Computed values

Within PBE, ZnCdO2 [Cm] (-1% biaxial strain in the (001) plane) is found to have a cell volume per atom of 14.5 Å3/atom.